* ZrTi₂VGe₄ (space group Pmmm, #47): GGA-PBE electronic density of states near the Fermi level (within about 0.4 eV) 0.633 states/eV per atom